DFT results

interstitial O near the interface of amorphous Al2O3 on amorphous InGa3Zn2O8, 0.2 Å into the amorphous InGa3Zn2O8 from interface 1, bonded to 1 O at charge +2, bonded to 2 Ga + 2 Zn at charge -2; HSE06 hybrid DFT (remark: one site in one model; this method missed its lab check); isotropic O-17 hyperfine coupling of the atom with the most spin (charge state +2) -42.9 MHz
interstitial oxygen near the interface between amorphous Al2O3 and the underlying amorphous In3GaZn2O8, 2.8 Å into the amorphous In3GaZn2O8 from interface 1, bonded to 1 In + 1 O + 1 Zn at charge +2, bonded to 1 Al + 2 In + 1 Zn at charge -2; HSE06 hybrid DFT (remark: one site in one model; its depth differs with its charge; this method missed its lab check); isotropic O-17 hyperfine coupling of the atom with the most spin (charge state -1) -45.7 MHz